Computed values

Compound, System, Theory, Remark, "Solute segregation energy, referenced to a substitutional site in bulk Cu (negative values favour segregation) [eV]"
zirconium at the Σ27 (115)[1-10] symmetric tilt boundary in face-centered cubic copper, "solute swapped for a Cu atom 1.4 Å from the plane of the boundary, one per 1.00 nm² of boundary area", r²SCAN, this method missed its lab check, -0.29